NaZnPuO5 (C2/c, No. 15) by DFT-r2SCAN → magnitude of the Pu spin magnetic moment with spin-orbit coupling 1.04 μ_B